[DFT-HSE06] triclinic As2TeSeS (P1, No. 1): theoretical bandgap energy = 1.7 eV